First-principles data

When an O atom (bonded to 1 Ga and 3 Zn at 1.84 to 2.30 Å) in amorphous oxide of Ga and Zn in the atomic ratio 1:2 (undefected host, quenched structure no. 3) is calculated with r²SCAN with semicore states (remark: such values missed their lab check; a learned potential made the glass), the C_Q(¹⁷O) is 3.27 MHz.
We ran HSE06 on r²SCAN geometries on an O atom (bonded to 2 In and 2 Ga; to 2 In and 1 Ga without the defect; 3.69 Å from the defect) at interstitial H (charge -1; as a hydroxyl; nearest metals Ga at 2.4 Å, Ga at 2.5 Å, In at 2.6 Å, Ga at 2.8 Å and In at 3.2 Å) in amorphous phase of In-Ga-Zn-O with 2:3:1 cation stoichiometry (remark: such values missed their lab check; a learned potential made the glass; the structure isn't a minimum in HSE06; metals trap two of the electrons, and in HSE06 such forms are almost never as stable as charge +1; the sign means little, as η is near 1) and found that its C_Q(¹⁷O) is 3.04 MHz.
We ran HSE06 on r²SCAN geometries on an O atom (bonded to 3 Ga; 2.82 Å from the defect) at interstitial H (charge -1; as H on metal; nearest metals Ga at 1.6 Å, Ga at 2.0 Å, Ga at 3.1 Å, Ga at 3.6 Å and Ga at 3.6 Å) in amorphous Ga2O3 (remark: such values missed their lab check; a learned potential made the glass; usually not the lowest form at this charge) and found that its C_Q(¹⁷O) is 5.01 MHz.
We ran r2SCAN meta-GGA on an O atom (bonded to 2 Ga and 1 Zn; 3.31 Å from the defect) at interstitial H (charge +1; as a hydroxyl; nearest metals Ga at 2.3 Å, Ga at 2.8 Å, Ga at 2.9 Å, Zn at 2.9 Å and Ga at 3.1 Å) in amorphous oxide of Ga and Zn in the atomic ratio 5:1 (remark: such values missed their lab check; a learned potential made the glass; the sign means little, as η is near 1) and found that its C_Q(¹⁷O) is 6.06 MHz and its quadrupolar asymmetry parameter ηQ is 0.91.
We ran LAK on r²SCAN geometries on an O atom (bonded to 2 Ga and 1 Zn; 3.23 Å from the defect) at an O vacancy (charge 0; the missing O was bonded to 1 Ga and 3 Zn; nearest metals Zn at 1.6 Å, Zn at 1.6 Å, Zn at 1.9 Å, Ga at 2.2 Å and Ga at 3.2 Å) in amorphous Ga-Zn oxide (Ga:Zn = 1:1) (remark: such values missed their lab check; a learned potential made the glass) and found that its C_Q(¹⁷O) is 5.00 MHz.
When an O atom (bonded to 1 In, 1 Ga and 2 Zn at 1.89 to 2.18 Å) in amorphous phase of In-Ga-Zn-O with 2:1:3 cation stoichiometry (undefected host, quenched structure no. 4) is calculated with LAK on r²SCAN geometries (remark: such values missed their lab check; a learned potential made the glass), the C_Q(¹⁷O) is -2.73 MHz.
When an O atom (bonded to 4 In; 3.21 Å from the defect) at interstitial H (charge -1; as a hydroxyl; nearest metals In at 2.4 Å, In at 2.5 Å, In at 2.5 Å, In at 2.9 Å and Ga at 3.2 Å) in amorphous oxide of In and Ga in the atomic ratio 2:1 is calculated with r2SCAN meta-GGA (remark: such values missed their lab check; a learned potential made the glass; it may ionize in a larger cell; metals trap two of the electrons, and in HSE06 such forms are almost never as stable as charge +1; includes a lasting rearrangement of the glass; the sign means little, as η is near 1), the C_Q(¹⁷O) is -2.22 MHz and the quadrupolar asymmetry parameter ηQ is 0.90.
When an O atom (bonded to 3 In and 1 Ga; 3.05 Å from the defect) at an O vacancy holding two H (charge 0; as two H on metals; the missing O was bonded to 3 In and 1 Zn; nearest metals In at 2.0 Å, Zn at 2.1 Å, In at 2.2 Å, In at 2.3 Å and Zn at 3.6 Å) in amorphous phase of In-Ga-Zn-O with 2:1:2 cation stoichiometry is calculated with LAK on r²SCAN geometries (remark: such values missed their lab check; a learned potential made the glass), the C_Q(¹⁷O) is -3.83 MHz.